DFT results

We ran MS2 on hexagonal close-packed Zr (remark: doubtful) and found that its ⟨vF⟩ is 3.215 10⁵ m/s.